BaCaO6SrTa (Cm) was studied in SevenNet-0 (machine-learned potential) (remark: doubtful: the cell and its end members may not have kept one structure), where its energy of mixing from Ba2CaTaO6 and Sr2CaTaO6 in the C2/m structure equals 6.920 meV/atom.

Neutral interstitial Zr in Al4C6HfZr2 (R-3m) (52-site supercell, all Δμ = 0 relative to the elemental phases) was studied in PET-MAD-S 1.6 (machine-learned potential), where its defect formation energy equals 1.87 eV.

Within HSE06, Au2CaSr2(101) (P4/mbm) (slab thickness = 11.8 Å) is found to have a density of states within about 0.2 eV of the Fermi level of 0.551 states/eV per atom.

Hf2N(001) (Pnnm) (slab thickness = 8.0 Å) was studied in PBEsol, where its surface energy equals 2.61 J/m2.

Within HSE06, neutral antisite Ga on the Mo sublattice in Ga2MoNi9 (P4/mmm) (48-atom host supercell) is found to have a density of states within about 0.4 eV of the Fermi level of 0.481 states/eV per atom.

Sr4Ni4Sn2SiGe5 (Cm) was studied in HSEsol (remark: doubtful: it includes the strain energy of another functional's geometry), where its energy of mixing from Sr2Ni2SnSi3 and Sr2Ni2SnGe3 in the Cm structure equals 6.289 meV/atom.

Within EV93, BiGaO3 (Pcca) is found to have a theoretical band gap of 2.42 eV.

Within rev-vdW-DF2, Br at the Si position in hexagonal MoSi2 (on 1 of 18 sublattice sites) is found to have a theoretical gap between filled and empty levels of 0.000 eV.

Ir at the Ni position in BaNiO3 (P63mc) (on 1 of 6 sublattice sites) was studied in vdW-DF2, where its net spin moment of the cell equals 1 μB and its largest spin moment on one atom equals 0.609 μB.

A neutral Sr vacancy in a sheet of As2Ge2Sr (35-atom host supercell) was studied in LDA (remark: doubtful), where its work function equals 4.91 eV.

A neutral interstitial H atom in Cd2HgTe3 (P3m1) (36-site supercell, all Δμ = 0 relative to the elemental phases) was studied in SevenNet-l3i5 (machine-learned potential), where its defect formation energy equals 0.73 eV.

Within r2SCAN, CoFePt(100) (I4mm) (slab thickness = 5.3 Å) is found to have a work function of 4.68 eV.